First-principles data

* pristine NiSi(010) in the Pnma setting with b as the smallest lattice parameter, surface Si atom (bonded to 4 Ni and Si, and to F of the adsorbate; 0.1 Å above the adsorbate-free surface's top heavy atom) beside reacted SiMe3F (split into C3H9Si (on Si) and F (on Si)), at a coverage of 0.89/nm²: PBEsol ΔSCF on r²SCAN+rVV10 geometries (remark: its lab check passed, but had no case like this; the thin slab distorts; the surface is metastable, as it has a lower form; other products may be lower) core-level Si 2p3/2 binding energy (from the Fermi level, calibrated to one measured line) 100.20 eV, core-level Si 2p3/2 binding-energy shift (relative to the substrate's own line) 0.44 eV
* dried amorphous SiO2, with strained, exposed Si and 1.4 free OH per nm², surface Si atom (bonded to 3 O, and to C of the adsorbate; 1.4 Å below the adsorbate-free surface's top heavy atom) beside reacted GaMe3 (split into C2H6Ga (on O) and CH3 (on Si)), coverage 0.69 per nm²: HSE06 ΔSCF on r²SCAN+rVV10 geometries (remark: its lab check passed, but had no case like this; one small patch, and a learned potential made the glass; the surface is metastable, as it has a lower form; other products may be lower) core-level Si 2p3/2 binding energy (from the vacuum level of the adsorbate-free surface, calibrated to one measured line) 108.33 eV, core-level Si 2p3/2 binding-energy shift (relative to the substrate's own line) -0.52 eV
* hydroxylated α-Al₂O₃(0001) slab carrying 15.3 bridging OH groups per square nanometer of surface, Si atom (in Cl5Si2; bonded to 2 Cl and Si, and to 3 O of the surface) of the adsorbed product of the step O-H* + Si2Cl6 → O-Si(SiCl3)Cl2* + HCl (SiCl3 = trichlorosilyl), at a coverage of 0.73/nm²: PBEsol ΔSCF on r²SCAN+rVV10 geometries (remark: its lab check passed, but had no case like this; the product may have lower forms) core-level Si 2p3/2 binding energy (from the vacuum level of the adsorbate-free surface, calibrated to one measured line) 106.16 eV
* Si(100)-(2×1) with the dangling bond of every dimer atom saturated by one F, Si atom (in C3H9Si; bonded to 3 C, and to F of the surface) of reacted SiHMe3 (split into C3H9FSi (with F from the slab, with no bond to the surface) and H (on Si)), at a coverage of 0.85/nm²: HSE06 ΔSCF on r²SCAN+rVV10 geometries (remark: its lab check passed, but had no case like this; other products may be lower) core-level Si 2p3/2 binding energy (from the vacuum level of the adsorbate-free surface, calibrated to one measured line) 107.15 eV, core-level Si 2p3/2 binding-energy shift (relative to the substrate's own line) 1.43 eV
* pristine CoSi₂(111) terminated by a complete Si–Co–Si triple layer, surface Si atom (bonded to 3 Co and 3 Si, and to N of the adsorbate; 0.1 Å below the adsorbate-free surface's top heavy atom) beside intact adsorbed pyridine, at a coverage of 0.91/nm²: RPBE ΔSCF on r²SCAN+rVV10 geometries (remark: its lab check passed, but had no case like this) core-level Si 2p3/2 binding energy (from the Fermi level, calibrated to one measured line) 99.58 eV, core-level Si 2p3/2 binding-energy shift (relative to the substrate's own line) 0.09 eV
* bare Cu(111) surface, Si atom (in Cl5Si2; bonded to 3 Cl and Si) of reacted Si2Cl6 (split into Cl5Si2 (on Cu) and Cl (on Cu)), at a coverage of 1.14/nm²: PBEsol ΔSCF on r²SCAN+rVV10 geometries (remark: its lab check passed, but had no case like this; other products may be lower) core-level Si 2p3/2 binding energy (from the Fermi level, calibrated to one measured line) 101.95 eV
* bare C54-TiSi2(001), Si atom (bonded to 2 H and 2 Cl, and to Ti and 2 Si of the surface) of intact adsorbed SiH2Cl2, coverage 0.64 per nm²: RPBE ΔSCF on r²SCAN+rVV10 geometries (remark: its lab check passed, but had no case like this; the thin slab distorts; the surface is metastable, as it has a lower form; at best metastable, as a reacted form is lower) core-level Si 2p3/2 binding energy (from the Fermi level, calibrated to one measured line) 100.98 eV, core-level Si 2p3/2 binding-energy shift (relative to the substrate's own line) 1.90 eV
* β-Si3N4(0001) with 6.0 Si-H and 6.0 NH per nm², surface Si atom (bonded to 3 N, and to O of the adsorbate; 0.1 Å below the adsorbate-free surface's top heavy atom) beside reacted atomic O (turned into OH (with H from the slab, on Si)), at a coverage of 0.67/nm²: HSE06 ΔSCF on r²SCAN+rVV10 geometries (remark: its lab check passed, but had no case like this; other products may be lower) core-level Si 2p3/2 binding energy (from the vacuum level of the adsorbate-free surface, calibrated to one measured line) 105.84 eV, core-level Si 2p3/2 binding-energy shift (relative to the substrate's own line) 0.23 eV
* amorphous Si2N2O with 1.7 NH2, 3.4 OH and 3.4 NH per nm², surface Si atom (bonded to O and 3 N; 3.4 Å below the surface's top heavy atom; one of 3 alike): PBEsol ΔSCF on r²SCAN+rVV10 geometries (remark: its lab check passed, but had no case like this; one small patch, and a learned potential made the glass; the surface is metastable, as it has a lower form) core-level Si 2p3/2 binding energy (from the vacuum level, calibrated to one measured line) 106.36 eV, core-level Si 2p3/2 binding-energy shift (relative to the substrate's own line) -0.10 eV
* clean Si₀.₅Ge₀.₅(100)-p(2×2) with buckled dimers, surface Si atom (bonded to 2 Si and Ge; 0.9 Å below the surface's top heavy atom): HSE06 ΔSCF on r²SCAN+rVV10 geometries (remark: one random arrangement of the alloy; less sure, as electrons probably drifted into a level that the hole pulls down) core-level Si 2p3/2 binding energy (from the vacuum level, calibrated to one measured line) 104.46 eV, core-level Si 2p3/2 binding-energy shift (relative to the substrate's own line) 0.23 eV